Q: What does HSE06 hybrid DFT give for Sr2SnO4 in Cmce (at 5 GPa)?
A: The distance from oxygen to the furthest atom in its first coordination sphere is 2.040 angstrom and the volumetric strain is -3.659 %.

Q: What does r2SCAN meta-GGA give for paramontroseite vanadium dioxide in Pnma, No. 62 ((010)-plane biaxial strain: -1.2%)?
A: The distance from oxygen to the furthest atom in its first coordination sphere is 2.078 angstrom and the perpendicular strain ε$_⊥$ along the (010) normal is 0.213 %.

Q: What does HSE06 hybrid DFT give for Ba$_2$SrPbPt$_2$O$_6$ in Cm, No. 8 ((010)-plane biaxial strain: +1.6%)?
A: The distance from oxygen to the furthest atom in its first coordination sphere is 2.074 angstrom and the perpendicular strain ε$_⊥$ along the (010) normal is -0.650 %.

Q: What does r2SCAN meta-GGA give for B-V2O5 in C2/c (+3% biaxial strain in the (010) plane)?
A: The distance from oxygen to the furthest atom in its first coordination sphere is 1.807 angstrom and the perpendicular strain ε$_⊥$ along the (010) normal is -2.169 %.

Q: What does r2SCAN meta-GGA give for Cs2KNaOI2 in Immm (+1.2% biaxial strain in the (001) plane)?
A: The distance from oxygen to the furthest atom in its first coordination sphere is 2.451 angstrom and the perpendicular strain ε$_⊥$ along the (001) normal is -0.429 %.

Task: estimate the r2SCAN meta-GGA result for fergusonite LaNbO4 in C2/c (-2% biaxial strain in the (010) plane).
Answer: distance from oxygen to the furthest atom in its first coordination sphere 1.902 angstrom and perpendicular strain ε$_⊥$ along the (010) normal 1.777 %

Q: What does r2SCAN meta-GGA give for α-zinc pyrovanadate in C2/c, No. 15 ((001)-plane biaxial strain: +3%)?
A: The distance from oxygen to the furthest atom in its first coordination sphere is 1.778 angstrom and the perpendicular strain ε$_⊥$ along the (001) normal is -2.569 %.

Task: estimate the r2SCAN meta-GGA result for LuWO$_4$ in P2/c, No. 13 (at a pressure of 10 GPa).
Answer: distance from oxygen to the furthest atom in its first coordination sphere 2.402 angstrom and volumetric strain -5.308 %

Q: What does HSE06 hybrid DFT give for wolframite-type nickel molybdate (uniaxial [100] strain of +1.2%) (remark: not the ground state)?
A: The distance from oxygen to the furthest atom in its first coordination sphere is 2.154 angstrom and the mean ε$_{trans}$ is -0.363 %.

Q: What does r2SCAN meta-GGA give for Rb$_2$Zn$_2$OSe$_2$ in C2/m, No. 12 (uniaxial [100] strain of +2%)?
A: The distance from oxygen to the furthest atom in its first coordination sphere is 1.901 angstrom and the mean ε$_{trans}$ is -0.458 %.

Q: What does DFT (PBEsol) give for Pb$_2$HfTiO$_6$ in Imm2, No. 44?
A: The distance from oxygen to the furthest atom in its first coordination sphere is 2.106 angstrom.

Q: What does HSE06 hybrid DFT give for M-yttrium tantalate (at a pressure of 3 GPa)?
A: The distance from oxygen to the furthest atom in its first coordination sphere is 1.939 angstrom and the volumetric strain is -1.771 %.

Q: What does HSE06 hybrid DFT give for WO3 in Pbcm (+1.5% uniaxial strain along [100])?
A: The distance from oxygen to the furthest atom in its first coordination sphere is 1.885 angstrom.

Task: estimate the r2SCAN meta-GGA result for orthorhombic perovskite potassium niobate ((010)-plane biaxial strain: -0.8%).
Answer: distance from oxygen to the furthest atom in its first coordination sphere 1.979 angstrom and perpendicular strain ε$_⊥$ along the (010) normal 0.485 %

Q: What does r2SCAN meta-GGA give for alpha-PbO2-type germania ((001)-plane biaxial strain: +1.5%)?
A: The distance from oxygen to the furthest atom in its first coordination sphere is 1.964 angstrom and the perpendicular strain ε$_⊥$ along the (001) normal is -1.015 %.

Q: What does HSE06 hybrid DFT give for Na$_4$H$_2$O$_2$BrCl in Pm, No. 6 (uniaxial [010] strain of -3%)?
A: The distance from oxygen to the furthest atom in its first coordination sphere is 0.962 angstrom and the mean ε$_{trans}$ is 0.944 %.

Q: What does r2SCAN meta-GGA give for Bi$_4$O$_7$ in P-1, No. 2 ((001)-plane biaxial strain: -1%)?
A: The distance from oxygen to the furthest atom in its first coordination sphere is 2.646 angstrom.

Q: What does r2SCAN meta-GGA give for SrO3 in Aea2?
A: The distance from oxygen to the furthest atom in its first coordination sphere is 1.450 angstrom.

Q: What does r2SCAN meta-GGA give for Sr$_2$CuO$_3$ (distrontium cuprate) in Immm, No. 71 ((001)-plane biaxial strain: +2.4%)?
A: The distance from oxygen to the furthest atom in its first coordination sphere is 2.012 angstrom and the perpendicular strain ε$_⊥$ along the (001) normal is -1.425 %.

Q: What does DFT (PBEsol) give for TiO$_2$ (titanium dioxide) in Pna2$_1$, No. 33 (uniaxial [010] strain of +2%)?
A: The distance from oxygen to the furthest atom in its first coordination sphere is 1.806 angstrom and the mean ε$_{trans}$ is -0.880 %.

Q: What does r2SCAN meta-GGA give for monoclinic ZrO2 in P21/c (at 10 GPa)?
A: The distance from oxygen to the furthest atom in its first coordination sphere is 2.198 angstrom and the volumetric strain is -6.355 %.